{"compound": "Ge2HfTiO6", "space_group": "Fm-3m", "method": "MACE-MPA-0 (machine-learned potential)", "minimum optical phonon frequency ω_min at the Γ point (imaginary modes negative) [cm^-1]": -247.3}
{"compound": "rhombohedral KAsF₆", "space_group": "R3̄", "system": "+1.5% strain applied along the [112̄0] axis", "method": "PBE", "minimum optical phonon frequency ω_min at the Γ point (imaginary modes negative) [cm^-1]": 28.65, "mean high-frequency relative permittivity": 1.944, "long-wavelength index of refraction (isotropic average)": 1.394}
{"compound": "hexagonal Cd₂SSe", "space_group": "P6̄m2", "system": "(0001) in-plane biaxial strain of +2.4%, no out-of-plane cell relaxation", "method": "PBEsol", "minimum optical phonon frequency ω_min at the Γ point (imaginary modes negative) [cm^-1]": 46.52}
{"compound": "rhombohedral CdZnSi₂O₆", "space_group": "R3", "method": "MACE-MPA-0 (machine-learned potential)", "minimum optical phonon frequency ω_min at the Γ point (imaginary modes negative) [cm^-1]": 82.91}
{"compound": "2H-SiGe", "system": "-1.2% strain applied along the [0001] axis", "method": "PBE", "minimum optical phonon frequency ω_min at the Γ point (imaginary modes negative) [cm^-1]": 66.88}
{"compound": "marcasite FeS2", "space_group": "Pnnm", "method": "r²SCAN", "minimum optical phonon frequency ω_min at the Γ point (imaginary modes negative) [cm^-1]": 211.7}
{"compound": "orthorhombic BAlNSb", "space_group": "Pmm2", "method": "PBEsol", "minimum optical phonon frequency ω_min at the Γ point (imaginary modes negative) [cm^-1]": 118.2}
{"compound": "TaMoSe₄", "system": "2D slab, uniaxial ΔL/L0 = -3% along the in-plane direction orthogonal to a shortest lattice vector", "method": "PET-MAD-S 1.6 (machine-learned potential)", "minimum optical phonon frequency ω_min at the Γ point (imaginary modes negative) [cm^-1]": 90.88}
{"compound": "orthorhombic Au₂PbP₂", "space_group": "Cmcm", "method": "PBE", "minimum optical phonon frequency ω_min at the Γ point (imaginary modes negative) [cm^-1]": 20.18}
{"compound": "KLiTe", "space_group": "P4/nmm", "system": "+2% biaxial strain in the (001) plane, other dimensions held", "method": "PBE", "minimum optical phonon frequency ω_min at the Γ point (imaginary modes negative) [cm^-1]": 66.91}
{"compound": "cubic Si₅C₃", "space_group": "P4̄3m", "system": "biaxially strained by -3% in the (001) plane", "method": "Tersoff (force field)", "minimum optical phonon frequency ω_min at the Γ point (imaginary modes negative) [cm^-1]": 402.4}
{"compound": "trigonal HfSnS₄", "space_group": "P3̄m1", "method": "PBE+D3(BJ)", "minimum optical phonon frequency ω_min at the Γ point (imaginary modes negative) [cm^-1]": 24.20, "mean high-frequency relative permittivity": 8.255, "long-wavelength index of refraction (isotropic average)": 2.873}
{"compound": "rhombohedral Bi₂RuAlO₆", "space_group": "R3̄", "method": "PET-OMat-S (machine-learned potential)", "minimum optical phonon frequency ω_min at the Γ point (imaginary modes negative) [cm^-1]": 94.41}
{"compound": "monoclinic PdPt₃Ge₂Si₂", "space_group": "Pm", "method": "SevenNet-l3i5 (machine-learned potential)", "minimum optical phonon frequency ω_min at the Γ point (imaginary modes negative) [cm^-1]": 23.02}
{"compound": "tetragonal Fe₃PtNi₄", "space_group": "P4/mmm", "method": "EAM (force field)", "minimum optical phonon frequency ω_min at the Γ point (imaginary modes negative) [cm^-1]": 66.87}
{"compound": "WO3", "space_group": "Pm-3m", "system": "+1.6% uniaxial strain along [001], other dimensions held", "method": "SevenNet-l3i5 (machine-learned potential)", "minimum optical phonon frequency ω_min at the Γ point (imaginary modes negative) [cm^-1]": -228.1}
{"compound": "monoclinic ThZr₂O₆", "space_group": "C2/m", "system": "at the lattice parameters of ThTi₂O₆", "method": "r²SCAN", "minimum optical phonon frequency ω_min at the Γ point (imaginary modes negative) [cm^-1]": -95.62, "mean high-frequency relative permittivity": 4.327, "long-wavelength index of refraction (isotropic average)": 2.080}
{"compound": "hexagonal WMoSe₄", "space_group": "P6̄m2", "system": "biaxially strained by +2.25% in the (0001) plane", "method": "PET-OMAD-S+D3(BJ) (machine-learned potential)", "minimum optical phonon frequency ω_min at the Γ point (imaginary modes negative) [cm^-1]": 31.31}
{"compound": "InGaScAlS6", "space_group": "R3", "method": "SevenNet-l3i5 (machine-learned potential)", "minimum optical phonon frequency ω_min at the Γ point (imaginary modes negative) [cm^-1]": 77.70}
{"compound": "hexagonal InTe", "space_group": "P6̄m2", "system": "at the lattice parameters of InSe", "method": "PET-MAD-S 1.6+D3(BJ) (machine-learned potential)", "minimum optical phonon frequency ω_min at the Γ point (imaginary modes negative) [cm^-1]": 20.85}
{"compound": "cubic Cs₂AgMnF₆", "space_group": "Fm3̄m", "method": "MACE-MPA-0 (machine-learned potential)", "minimum optical phonon frequency ω_min at the Γ point (imaginary modes negative) [cm^-1]": -274.3}
{"compound": "wurtzite CuCl", "space_group": "P63mc", "system": "+0.5% biaxial strain in the (0001) plane", "method": "PW91", "minimum optical phonon frequency ω_min at the Γ point (imaginary modes negative) [cm^-1]": 43.40}
{"compound": "cubic TiGeO₄", "space_group": "F4̄3m", "system": "at the lattice parameters of SiGeO₄", "method": "PBEsol", "minimum optical phonon frequency ω_min at the Γ point (imaginary modes negative) [cm^-1]": -285.9}
{"compound": "rhombohedral Al₂PAs", "space_group": "R3m", "method": "GFN1-xTB (tight binding)", "minimum optical phonon frequency ω_min at the Γ point (imaginary modes negative) [cm^-1]": 66.73}